Calculated properties

| crystal | space group | case | method | remark | quadrupole coupling eQVzz/h of ⁶⁹Ga [MHz] | net spin on the atom (in its Voronoi cell) [electrons] |
|---|---|---|---|---|---|---|
| wurtzite GaN | - | Tc on Ga's site, charge +2, spin 1, about C3v symmetry, nucleus: Ga with 4 N at 1.94 to 1.96 Å, 5.53 Å from the atom with the most spin, mean of 3 alike | PBEsol on HSE06 geometries | - | 5.63 | 0.001 |
| beta-Ga2O3 | C2/m | Be–vacancy defect pair (Be_Ga–Vac_Ga), charge -1, spin 1/2, on the Ga site with 4 O at a mean 1.84 Å and the Ga site with 6 O at a mean 2.00 Å, about C1 symmetry, nucleus: Ga with 4 O at 1.81 to 1.85 Å, 4.07 Å from the atom with the most spin | PBEsol on HSE06 geometries | this charge is never the stable one; the ground state is unsure | -19.9 | 0.002 |